compound	symmetry	case	theory	remark	result
ordered LaGa0.5Al0.5O3	P4/mbm	-	MACE-MPA-0 (machine-learned potential)	-	volume 11.6 Å³ per atom
ordered WS0.5Se1.5	-	two-dimensional crystal, uniaxial strain εyy = +1.6%, y in-plane and ⊥ shortest lattice vector	DFT-r2SCAN	doubtful	electron affinity 4.02 eV
SnMoO5	P21/m	-0.8% biaxial strain in the (001) plane	rev-vdW-DF2	-	lattice constant a 6.481 Å; lattice constant b 3.850 Å; lattice constant c 7.048 Å; density 5.566 g/cm³; mean distance to the nearest neighbour 1.874 Å; shortest distance from Mo to its first shell of neighbours 1.689 Å
Ba3HfTi2O9	Amm2	-	TPSS	-	electron effective mass 1.78 electron masses